Computed values

1. CaNiAg4 [#187]: optPBE-vdW formation energy -0.1 eV/atom
2. Bi2OTe2 [#36]: DFT-PBEsol formation energy -0.5 eV/atom
3. GaAl3P3As [#38]: DFT-HSE06 formation energy -0.7 eV/atom
4. Nb4ZnGeC2 [#187]: DFT-PBEsol formation energy -0.5 eV/atom
5. Ba2SrIn [P4/mmm]: rev-vdW-DF2 formation energy -0.2 eV/atom
6. BaCdO2 [P3121]: DFT-HSE06 formation energy -1.8 eV/atom
7. ZrTiGe2Si2 [#12]: DFT-r2SCAN formation energy -0.2 eV/atom
8. Nb11Fe [#71]: SevenNet-0 (machine-learned potential) formation energy 0.0 eV/atom
9. MnNi2 [#227]: DFT-PBEsol (remark: not the ground state) formation energy 0.1 eV/atom
10. Rb2NaMgF6 [Fm-3m]: DFT-PBEsol formation energy -2.7 eV/atom
11. Sr2Mg2SiGe [P4mm]: PET-OMAD-S (machine-learned potential) formation energy -0.5 eV/atom
12. SrPbBr2Cl2 [P-4m2]: DFT-r2SCAN formation energy -2.0 eV/atom
13. yttrium hypocarbide [#63]: r²SCAN+SOC formation energy -0.4 eV/atom
14. ordered Mg0.5Cd0.5Te [#26]: DFT (LDA) formation energy -0.6 eV/atom
15. Nb5C2N3 [P-6m2]: DFT-PBEsol formation energy -0.9 eV/atom
16. Ga7P3Bi2Sb2 [#160]: rev-vdW-DF2 (remark: doubtful: it includes the strain energy of another functional's geometry) formation energy -0.1 eV/atom